DFT results

## beta-Ga2O3, O monovacancy, charge +1, spin 1/2, on the O site with 3 Ga at a mean 1.91 Å, about Cs symmetry, nucleus: Ga with 5 O at 1.90 to 2.03 Å, 3.49 Å from the atom with the most spin, mean of 2 alike
PBEsol on HSE06 geometries results
remark: this charge is never the stable one; the isotropic part lacks core polarization
isotropic hyperfine parameter a(⁶⁹Ga): 133 MHz
dipolar hyperfine coupling T(⁶⁹Ga) (A∥ = A_iso + 2T): 6.61 MHz

## InGaZnO4 (#10), Se at the O position, Ga and Zn ordered in rows, charge +3, spin 1/2, on the O site with 1 Ga and 3 In at a mean 2.15 Å, about C1 symmetry, nucleus: Ga with 4 O at 1.81 to 1.93 Å and 1 Se at 2.63 Å, 2.63 Å from the atom with the most spin
HSE results
remark: this charge is never the stable one; the isotropic part lacks core polarization
isotropic hyperfine parameter a(⁶⁹Ga): -28.1 MHz
dipolar hyperfine coupling T(⁶⁹Ga) (A∥ = A_iso + 2T): 2.68 MHz

## wurtzite GaN (P63mc), Sb on N's site, charge +2, spin 1, about C1 symmetry, nucleus: Ga with 3 N at 1.91 Å and 1 Sb at 2.55 Å, 2.55 Å from the atom with the most spin
DD-PBE0 on HSE06 geometries results
remark: the ground state is unsure; the isotropic part lacks core polarization
isotropic hyperfine parameter a(⁶⁹Ga): -81.2 MHz
dipolar hyperfine coupling T(⁶⁹Ga) (A∥ = A_iso + 2T): 12.9 MHz

## ZB GaAs, interstitial C atom, charge +1, spin 1/2, about C2v symmetry, nucleus: Ga with 1 C at 1.90 Å and 2 As at 2.36 Å, 1.9 Å from the atom with the most spin
PBEsol on HSE06 geometries results
remark: the isotropic part lacks core polarization
isotropic hyperfine parameter a(⁶⁹Ga): -83.2 MHz
dipolar hyperfine coupling T(⁶⁹Ga) (A∥ = A_iso + 2T): -0.60 MHz

## zinc-blende GaP, P self-interstitial, charge 0, spin 1/2, about Cs symmetry, nucleus: Ga with 4 P at 2.36 to 2.37 Å, 5.42 Å from the atom with the most spin, mean of 2 alike
r²SCAN on HSE06 geometries results
remark: the isotropic part lacks core polarization; in a test radical the isotropic part was over 25% off the all-electron value
isotropic hyperfine parameter a(⁶⁹Ga): 25.3 MHz
dipolar hyperfine coupling T(⁶⁹Ga) (A∥ = A_iso + 2T): 3.20 MHz